Calculated properties

When the step edge parallel to [-12-10] between (10-10) terraces of hexagonal Ru (P63/mmc) (11-fold coordinated Ru atom (cutoff 3.15 Å) on the unreconstructed (20-21) vicinal surface, monolayer-high steps, 8.5 Å wide terraces with closely spaced top two planes, edge termination second lowest in PBEsol energy, with 6-fold coordinated Ru as its least coordinated atom) is calculated with GGA-PBEsol, the z − z_bulk (z along the outward normal of the vicinal surface) is 0.00 Å, the mean bond-length relaxation (d − d_bulk)/d_bulk is -1.3 % and the centre of gravity of the occupied d states referenced to the Fermi energy is -3.38 eV.

When an O atom (bonded to 3 In and 1 Zn; 3.65 Å from the defect) at an O vacancy holding one H (charge +1; as H on metal; the missing O was bonded to 3 In and 1 Ga; nearest metals Ga at 2.0 Å, In at 2.3 Å, In at 2.4 Å, In at 2.5 Å and In at 2.9 Å) in amorphous InGaZnO_x (In/Ga/Zn molar ratio 3/1/1) is calculated with HSE06 on r2SCAN geometries (remark: such values missed their lab check; a learned potential made the glass), the oxygen-17 quadrupolar coupling C_Q is 2.39 MHz.

When a B–vacancy defect pair (B_Ga–V_Ga) in GaN (charge -1, spin 1, about C1 symmetry, nucleus: Ga with 4 N at 1.93 to 1.99 Å, 1.99 Å from the atom with the most spin) is calculated with DD-PBE0 on HSE06 geometries (remark: the isotropic part lacks core polarization), the ⁶⁹Ga isotropic hyperfine coupling is -46.7 MHz and the ⁶⁹Ga anisotropic hyperfine parameter b (A∥ = a + 2b) is -0.74 MHz.

When the ligand transfer F* + SiCl2(CH3)2 → Cl* + SiFCl(CH3)2, which hands Cl to a top Si atom (originally bonded to 3 O and 1 F) on amorphous SiO2 with 4.1×10¹⁴ F atoms/cm² (1.45 nm² surface cell) is calculated with transition-state theory on ωB97M-V//r2SCAN+rVV10 (remark: r2SCAN+rVV10 missed its lab check on barriers; one patch of a glass that a learned potential made), the log10(rate/s⁻¹) per free site, from the gas at 1 Torr and 150 °C is -16.3, the log10(rate/s⁻¹) per free site, from the gas at 1 Torr and 250 °C is -13.1, the log10(rate/s⁻¹) per free site, from the gas at 1 Torr and 350 °C is -11.0, the log10 k (k in s⁻¹) at 150 °C, starting from the adsorbed state is -10.9, the log10 k (k in s⁻¹) at 250 °C, starting from the adsorbed state is -6.6 and the log10 k (k in s⁻¹) at 350 °C, starting from the adsorbed state is -3.7.

We ran rev-vdW-DF2 on r2SCAN+rVV10 geometries on the reaction P=O + H2O → P(OH)-OH of one molecule with one P=O bond in phosphosilicate glass (PSG) with P:Si = 1:8 (Si32P4O74 model) (at one 1.45 Å bond picked for a low transition state and for a low product, with the attacked P bonded to 4 O, and the double bond's O to 1 P) (remark: barely checked against measurements; the glass is a bond-switching model; probably about 0.2 eV too low, to judge by coupled cluster on molecules) and found that its TS energy (relative to the isolated molecule and bare glass) is 0.81 eV and its activation energy Ea from the lowest-energy pre-reaction state at the bond is 1.04 eV.

We ran DD-PBE0 on r2SCAN geometries on an interstitial In in fluorinated silica glass (SiOF) containing 7% F (charge state 0, averaged over the lowest-energy site in each cell) (remark: not checked against measurements; the glass is a bond-switching model) and found that its solution energy referenced to the isolated In atom is 0.13 eV.

When a C–vacancy defect pair (C_Si–V_Si) in zincblende SiGe (an ordered alloy, charge -1, spin 1/2, about Cs symmetry, nucleus: Si with 4 Ge at 2.40 to 2.41 Å, 2.41 Å from the atom with the most spin, mean of 2 alike) is calculated with DD-PBE0 on HSE06 geometries (remark: the ground state is unsure; may be spin-contaminated), the N↑ − N↓ in the atom's Voronoi cell is 0.050 electrons.

When an O atom (bonded to 2 In and 2 Zn at 2.06 to 2.37 Å) in amorphous In-Ga-Zn oxide (In:Ga:Zn = 2:1:3) (defect-free, quenched sample 2) is calculated with HSE06 on r2SCAN geometries (remark: such values missed their lab check; a learned potential made the glass), the oxygen-17 quadrupolar coupling C_Q is 2.89 MHz.